DFT results

At the rev-vdW-DF2 level, an ordered monolayer of the phosphonic acid C12H27O3P (R-PO(OH)2 → RPO3H* + ½ H2, R = dodecyl) on adsorbate-free TiN(100) (4.48 molecules per nm², 2 per cell) (remark: this kind of calculation missed its lab check; such tilts were far too large) shows a mean tilt angle θ of the tails relative to the surface normal of 39.5 degrees.
At the r2SCAN+rVV10 level, the reaction H(g) + NH2* → NH* + H2(g) (abstraction by a radical) at a surface Si atom on otherwise H-covered (11-20) surface of 4H-SiC (a neighbouring C bears H, 1.07 nm² cell) shows a Bader atomic charge Q(N) of the reacting atom in the transition-state structure of -1.30 e.
At the RPA+rSE@PBEsol//r2SCAN+rVV10 level, HfCl<sub>4</sub> on the clean C(100) (2×1) surface, dimers symmetric (coverage 0.99 per nm², intact) (remark: not checked against measurements) shows an E<sub>slab</sub>+ads − E<sub>slab</sub> − E<sub>ads</sub>,free of -1.48 eV.
At the ωB97M-V//ωB97X-D3(BJ) level, CO neutral loss (CoH(CO)<sub>3</sub>⁻ → CoH(CO)<sub>2</sub>⁻, gas phase) (remark: not checked against measurements; unsure, as CCSD(T) disagrees; the double hybrid and the other functionals disagree) shows a dissociation energy D_0 of 1.51 eV.